Calculations on monoclinic Pt₈CuGa₂ [C2/m, #12] with r2SCAN yield a mean atoms-in-molecules (AIM) basin volume for Pt of 16.6 Å^3, a mean atoms-in-molecules (AIM) basin volume for Cu of 10.5 Å^3 and a mean atoms-in-molecules (AIM) basin volume for Ga of 9.9 Å^3.